{"compound": "bixbyite diindium trioxide", "space_group": "Ia-3", "system": "Pt_In center, In site with S6 point symmetry, q = +2, N_unpaired = 1", "method": "DFT-r2SCAN", "Pt displacement from the ideal lattice site [Å]": 0.00}